Simulation summary

When a neutral Ca antisite on the Au site ($\mathrm{Ca_{Au}}$) in AuPd$_{3}$Ca$_{2}$ (space group #166) (simulation box of 24 atoms) is calculated with DFT (r2SCAN), the D(E) averaged from about 0.4 eV below to about 0.4 eV above E$_{F}$ is 0.386 states/eV per atom.
When a Ti substitutional on Zr ($\mathrm{Ti_{Zr}}$) (14-fold site) in AlZr$_{3}$N (space group #63) (on 1 of 18 sublattice sites) is calculated with DFT (PBEsol), the D(E) averaged from about 0.4 eV below to about 0.4 eV above E$_{F}$ is 0.632 states/eV per atom.
We ran DFT (r2SCAN) on a N substitutional on O ($\mathrm{N_{O}}$) in fluorite plutonia (on 1 of 16 sublattice sites) (remark: doubtful: the cell isn't fully relaxed) and found that its D(E) averaged from about 0.4 eV below to about 0.4 eV above E$_{F}$ is 0.529 states/eV per atom, its spin polarisation near the Fermi level is 100 %, its total spin moment per cell is 31 μ_B and its max. atomic spin moment m$_{s}$ is 4.116 μ_B.
We ran DFT (PBEsol) on a Ge substitutional on Cr ($\mathrm{Ge_{Cr}}$) in Cu3Au-type Pt$_{3}$Cr (on 1 of 8 sublattice sites) and found that its D(E) averaged from about 0.4 eV below to about 0.4 eV above E$_{F}$ is 1.060 states/eV per atom, its spin polarisation near the Fermi level is 57.69 %, its total spin moment per cell is 19.11 μ_B and its max. atomic spin moment m$_{s}$ is 2.766 μ_B.
We ran TASK on copper germanium sulphide (space group #44) and found that its D(E) averaged from about 0.4 eV below to about 0.4 eV above E$_{F}$ is 0.076 states/eV per atom.
When Sc2Zr3Ti3P4 (space group Pmm2) is calculated with DFT (PBEsol), the D(E) averaged from about 0.4 eV below to about 0.4 eV above E$_{F}$ is 0.657 states/eV per atom.
We ran BEEF-vdW on Al$_{2}$Ag$_{2}$PtPdY$_{6}$Mg$_{6}$ (space group #174) and found that its D(E) averaged from about 0.4 eV below to about 0.4 eV above E$_{F}$ is 0.729 states/eV per atom and its mixing enthalpy with respect to P$\bar{6}$ Mg$_{3}$Y$_{3}$PtAgAl and P$\bar{6}$ Mg$_{3}$Y$_{3}$PdAgAl is -0.438 meV per atom.
We ran DFT (r2SCAN) on a neutral Sn self-interstitial ($\mathrm{Sn_{i}}$) in Sn$_{4}$AsTe$_{2}$S (space group #10) (simulation box of 32 atoms) and found that its D(E) averaged from about 0.4 eV below to about 0.4 eV above E$_{F}$ is 0.246 states/eV per atom.
We ran LDA (VWN) on Ga$_{2}$In$_{3}$MgO$_{8}$ (space group #44) and found that its D(E) averaged from about 0.4 eV below to about 0.4 eV above E$_{F}$ is 0.094 states/eV per atom.
When a neutral vacant Sn site ($\mathrm{Va_{Sn}}$) (next to 4 Mg and 8 Sn) in Sn$_{2}$Mg (space group #155) (simulation box of 24 atoms) is calculated with DFT (PBEsol), the D(E) averaged from about 0.4 eV below to about 0.4 eV above E$_{F}$ is 0.499 states/eV per atom.
We ran r2SCAN-L on a neutral vacant Pt site ($\mathrm{Va_{Pt}}$) in Al$_{3}$NiPt$_{2}$Hf$_{3}$ (space group #157) (simulation box of 27 atoms) and found that its D(E) averaged from about 0.4 eV below to about 0.4 eV above E$_{F}$ is 0.387 states/eV per atom.
When the neutral C interstitial ($\mathrm{C_{i}}$) in Sn$_{3}$La$_{4}$ (space group #220) (simulation box of 28 atoms) is calculated with r2SCAN+SOC (remark: doubtful: the average over energy may be far from the value at the Fermi level itself, and can even change the other way), the D(E) averaged from about 0.4 eV below to about 0.4 eV above E$_{F}$ is 0.461 states/eV per atom.